Q: What does rev-vdW-DF2 give for scandium indium nitride (ScIn3N4) (#221) (remark: doubtful: it includes the strain energy of another functional's geometry)?
A: The mixing enthalpy with respect to Fm-3m ScN and Fm-3m InN is 57.24 meV/atom.